Computed values

formula	symmetry	functional	remark	energy relative to the composition-weighted average of CrSn2 and CrGe2 in their I4/mmm forms [meV/atom]
SnCrGe	I4mm, No. 107	LDA	doubtful: it includes the strain energy of another functional's geometry	12.44